First-principles data

Calculations on the overall reaction 4 TiF₄(g) + 6 SiH₂Cl₂(g) → TiSi₂(s) + 3 TiCl₄(g) + 4 SiF₄(g) + 6 H₂(g) with CCSD(T) with measured sublimation enthalpies and rev-vdW-DF2's formation energy of the solid yield a ΔHr at 298 K of -7.16 eV.